crystal, symmetry, system, method, remark, result
Nb (columbium), No. 194, -, HISS, -, DOS within ~0.4 eV of EF 0.554 states/eV per atom
Ti5Ru4Zn, No. 123, -, r²SCAN+rVV10, doubtful: it includes the strain energy of another functional's geometry, enthalpy of formation -0.7 eV per atom
epsilon-InSe, P-6m2, "sheet, 2 layers", PBEsol+D3(BJ), -, mh* (harmonic average over directions) 2.383 m_0
YSb4Te7, No. 164, "neutral vacant Te site (Va_Te) (site 1 of 4), 36-atom supercell", HSE06+D3(BJ), -, DOS within ~0.4 eV of EF 0.232 states/eV per atom